First-principles data

formula  system  theory  remark  result
SiH₃* → SiH₂* + H* on the Ni/Si-terminated NiSi(010) surface (lattice parameters b < a < c)  -  RPBE//rev-vdW-DF2  not checked against measurements; a pose with a barely broken bond is lower  reaction energy for separately adsorbed reactants and products -0.66 eV
CHNH₂* → CHNH* + H* on the Si-terminated C54-TiSi₂(111) surface  -  optB88-vdW//rev-vdW-DF2  not checked against measurements  reaction energy for separately adsorbed reactants and products -0.49 eV
reaction CN* → C* + N* on Si-terminated ZrSi2(021) (axes c < a < b)  -  optB88-vdW//rev-vdW-DF2  not checked against measurements  reaction energy for separately adsorbed reactants and products -0.93 eV
dissociation of adsorbed CH₃CH(CH)NC(CH₃)N into adsorbed CH₃CH(C)NC(CH₃)N and H on Co(0001)  -  optB88-vdW//rev-vdW-DF2  not checked against measurements  reaction energy for separately adsorbed reactants and products -0.24 eV
bond scission in Mo(NH)Br* to give MoBr* and NH* on a β-Mo₂N(001) slab terminated by Mo and N atoms  -  RPBE//rev-vdW-DF2  this method puts whole depositions too far uphill  reaction energy for separately adsorbed reactants and products 0.45 eV
dissociation of adsorbed C₂H₄ into adsorbed CH₂CH and H on W(110)  -  r2SCAN+rVV10//rev-vdW-DF2  not checked against measurements  reaction energy for separately adsorbed reactants and products -0.75 eV
otherwise clean Si(001)-(2×1) surface  reaction GeH3* → GeH2* + H* (decomposition of an adsorbed fragment; the group's H moves to a surface Si atom that is three or more bonds from its site, and its Ge atom bonds to a surface Si atom that is two bonds from its site) at the two atoms of one dimer (Si-GeH3 and Si-H), surface supercell of 2.36 nm²  RPBE//r2SCAN+rVV10  not checked against measurements; the path was followed in a higher electronic state  Δ_rE -0.44 eV
amorphous TiO₂ film surface with an areal OH density of 4.1/nm²  reaction O-H* + HfCl4 → O-HfCl3* + HCl at a full inhibitor layer of bis(dimethylamino)dimethylsilane (bound by SiMe2(NMe2)2 + H* → SiC4H12N* + C2H7N; 2.0 per nm²), supercell area of 1.46 nm²  optB88-vdW//r2SCAN+rVV10  not checked against measurements; one patch of a glass that a learned potential made; the separated products may be too high  energy of the separated products relative to the separated reactants -0.22 eV
hydrogen transfer from cyclo[CH₂CH₂CH₂CH₂CH]* to the Sc/Si-terminated ScSi(010) surface (forming cyclo[CH₂CH₂CH₂CHCH]* + H*, axes c < a < b)  -  optB88-vdW//rev-vdW-DF2  not checked against measurements; the program warned about an electronic state  reaction energy for separately adsorbed reactants and products 0.33 eV
the reaction CH3CH(CH3)NC(CH3)NC(CH)CH3* → CH3CH(CH3)NCCH3* + CH3C(CH)N* on Al/Ni-terminated NiAl(110)  -  rev-vdW-DF2  not checked against measurements  reaction energy for separately adsorbed reactants and products 0.27 eV
bare Mo(110)  reaction Hf(NO3)4 → HfN4O12* (scission of its N-O bond), 1.12 nm² cell  optB88-vdW//r2SCAN+rVV10  not checked against measurements; other bonds change too  reaction energy from the separated reactants to the adsorbed products -9.90 eV
Si₃H₈(ads) → SiH₃SiH₂(ads) + SiH₃(ads) on TiSi(210) (Si termination, cell axes b < c < a)  -  r2SCAN+rVV10//rev-vdW-DF2  not checked against measurements; an adsorbate has partly split  reaction energy for separately adsorbed reactants and products -0.70 eV
TiN(111) covered by a complete O layer continuing the N sublattice, with H on one third of the O atoms  reaction O-H* + Ru(tmm)(CO)3 → O-Ru(CO)3(tmm·H)* (Ru(tmm)(CO)3 = tricarbonyl(trimethylenemethane)ruthenium) at a full inhibitor layer of trimethoxy(propyl)silane (bound by Si(nPr)(OMe)3 + H* → SiC5H13O2* + CH4O; 1.8 per nm²), supercell area of 1.62 nm²  r2SCAN+rVV10  not checked against measurements  reaction energy from the separated reactants to the adsorbed products 0.68 eV
reaction Ta(CH3NCH2)(N(CH3)2)* → Ta(N(CH3)2)* + CH3NCH2* on Al-terminated Al3Ta(110)  -  RPBE//rev-vdW-DF2  this method puts whole depositions too far uphill  reaction energy for separately adsorbed reactants and products 1.00 eV
the reaction Ru(acac)* → Ru* + acac* on Ru(0001)  acac: acetylacetonate  RPBE//rev-vdW-DF2  this method puts whole depositions too far uphill  reaction energy for separately adsorbed reactants and products 0.70 eV
amorphous SiCN:H with a hydrogen content of 39 at.% (simulation cell Si₃₆N₂₂C₂₈H₅₄)  reaction Si-CH3 + H2S → Si-SH + CH4 of one molecule with one Si-CH3 bond, one representative bond, r = 1.85 Å, attacked atom Si (neighbors H ×1, N ×2, C ×1), leaving atom C (neighbors H ×3, Si ×1, angles to the bond 110°/111°/111°)  rev-vdW-DF2 on r2SCAN+rVV10 geometries  the same calculation in r2SCAN+rVV10 missed its lab check on reaction energies; the glass is a bond-switching model  final-state energy relative to the free reactant molecule and pristine glass (by-product in the gas phase, negative if exoergic) -0.83 eV